Computed values

At the rVV10 level, a sheet of Mg2VI6 [P-31m] (2 layers) shows a net spin moment of 0.33 μ_B/atom.
According to r2SCAN+D3(BJ), orthorhombic AgCs$_{4}$Cu$_{3}$O$_{4}$ [Fmm2, no. 42] has a mixing energy relative to CsAgO and CsCuO in the I4/mmm structure of -0.430 meV per atom.
At the PET-OMat-S (machine-learned potential) level, a tetragonal Ge$_{2}$NbNi(101) slab [P4/nmm, no. 129] (10.1-Å-thick slab) shows a surface energy γ of 1.55 J m⁻².
At the r2SCAN level, the point defect In$_{Ag}$ in monoclinic AgCo$_{3}$PtRh [Cm, no. 8] (1 out of 6) shows an average DOS within approximately ±0.4 eV of the Fermi level of 0.815 states/eV per atom, a spin polarization ratio near the Fermi energy of -60.66 % and a highest spin moment of any atom of 2.135 μB.
At the PBEsol level, a monoclinic MgO$_{4}$W(001) slab (7.4-Å-thick slab) shows a nearest-neighbor distance averaged over all atoms of 1.850 angstrom, a film thickness (nucleus to nucleus) of 6.787 angstrom and a shortest nearest-neighbor distance of 1.767 angstrom.
At the r2SCAN-L level, Bi substituting for Se in Ag2HgGeS2Se2 [Fmm2] (1 in 8) (remark: doubtful: it includes the strain energy of another functional's geometry) shows a substitutional energy of 1.18 eV.
At the MS-B86bl level, tetragonal Au$_{2}$Ba$_{4}$O$_{8}$Sr [I4/mmm, no. 139] shows a theoretical largest energy gap near the Fermi level of 1.651 eV and a theoretical energy gap between occupied and unoccupied states of 1.651 eV.
According to r2SCAN, D019 Fe$_{3}$Ga has a total magnetization of the cell of 43.04 μB and a highest spin moment of any atom of 2.494 μB. Experimentally, Fe3Ga (Fm-3m) has an ordered moment of 1.5 μB (for Fe, 298 K, site A).